Calculated properties

[r2SCAN+rVV10] orthorhombic BaEuHgTe₃ in #63: mean atoms-in-molecules (AIM) basin volume for Ba = 29.1 Å3, mean atoms-in-molecules (AIM) basin volume for Eu = 21.5 Å3, mean atoms-in-molecules (AIM) basin volume for Hg = 27.0 Å3, mean atoms-in-molecules (AIM) basin volume for Te = 44.1 Å3
[r²SCAN] monoclinic Hf₂CoP in #11: mean atoms-in-molecules (AIM) basin volume for Hf = 14.0 Å3, mean atoms-in-molecules (AIM) basin volume for Co = 16.9 Å3, mean atoms-in-molecules (AIM) basin volume for P = 19.3 Å3
[r²SCAN] monoclinic Sr₉Cu₂Zn₄O₁₄ in #12: mean atoms-in-molecules (AIM) basin volume for Sr = 16.8 Å3, mean atoms-in-molecules (AIM) basin volume for Cu = 18.8 Å3, mean atoms-in-molecules (AIM) basin volume for Zn = 11.0 Å3, mean atoms-in-molecules (AIM) basin volume for O = 15.3 Å3
[r²SCAN] orthorhombic Ca₁₁AlP₉ in #45: mean atoms-in-molecules (AIM) basin volume for Ca = 14.2 Å3, mean atoms-in-molecules (AIM) basin volume for Al = 7.2 Å3, mean atoms-in-molecules (AIM) basin volume for P = 35.2 Å3